Calculated properties

PBEsol ΔSCF on r2SCAN+rVV10 geometries predicts that an F atom (in F5W; bonded to W, and to Hf of the surface) of reacted WF6 (split into F5H2NW (with NH2 from the slab, on Hf and O) and F (on Hf)) on aminated (001)-oriented monoclinic HfO2 with surface densities of 3.8 nm⁻² for bridging NH2 and 3.8 nm⁻² for bridging OH (surface coverage 0.95 nm⁻²) (remark: its lab check passed, but had no case like this; the surface is metastable, as it has a lower form; other products may be lower) has a core-level F 1s binding energy (from the vacuum level of the adsorbate-free surface, calibrated to one measured line) of 689.26 eV.